Calculated properties

| Crystal | Symmetry | Theory | Result |
|---|---|---|---|
| RbCuF4 | I4/mcm, No. 140 | r²SCAN | density ρ 4.33 g/cc; decomposition energy (negative if stable) -19 meV/atom; E_coh 3.56 eV atom⁻¹ |
| CsK2Ag3Bi2 | R-3m, No. 166 | GGA-PBE | density ρ 5.61 g/cc; decomposition energy (negative if stable) -15 meV/atom; E_coh 2.18 eV atom⁻¹ |
| CsAgCl2 | I4/mcm, No. 140 | r²SCAN+rVV10 | density ρ 4.04 g/cc; decomposition energy (negative if stable) 42 meV/atom; E_coh 3.12 eV atom⁻¹ |
| Cs2NbVN4 | F-43m, No. 216 | GGA-PBE | density ρ 4.77 g/cc; decomposition energy (negative if stable) 5 meV/atom; E_coh 5.14 eV atom⁻¹ |
| Cs2IrF6 | P-3m1 | GGA-PBE | density ρ 5.20 g/cc; decomposition energy (negative if stable) 6 meV/atom; E_coh 3.95 eV atom⁻¹ |
| TbB3O6 | R3, No. 146 | GGA-PBE | density ρ 5.73 g/cc |
| Ni8B4H3 | P-42m, No. 111 | r²SCAN | density ρ 7.80 g/cc; E_coh 4.74 eV atom⁻¹; N(EF) 0.268 per eV per atom |
| KB2PO6 | P21 | r²SCAN | density ρ 2.91 g/cc; E_coh 5.83 eV atom⁻¹ |